Computed values

r2SCAN meta-GGA gives a Zn atom (bonded to 4 O; 3.94 Å from the defect) at an O vacancy holding one H (charge -1; as H on metal; the missing O was bonded to 1 In, 2 Ga and 1 Zn; nearest metals Zn at 1.6 Å, In at 2.0 Å, Ga at 2.3 Å, In at 3.2 Å and Ga at 3.4 Å) in amorphous InGaZnO4 of low density (5.24 g/cm³) (remark: such values missed their lab check; a learned potential made the glass; it may ionize in a larger cell; metals trap two of the electrons, and in HSE06 such forms are almost never as stable as charge +1) a ⁶⁷Zn C_Q of 22.8 MHz and an EFG asymmetry parameter η of 0.54. transition-state theory on rev-vdW-DF2//r2SCAN+rVV10 gives (1-ethyl-1,4-cyclohexadiene)(ethylbenzene)ruthenium adsorbed on a full inhibitor layer of butylphosphonic acid (bound by BuPO3H2 → PC4H10O3* + ½ H2; 5.7 per nm²), less one molecule per cell, on bare Ru(0001) (1.57 nm² cell) (remark: not checked against measurements; the reference layer relaxed to a lower form; with estimated vibrations) a log10 of the molecular desorption rate constant in s⁻¹ at 150 °C of 12.5.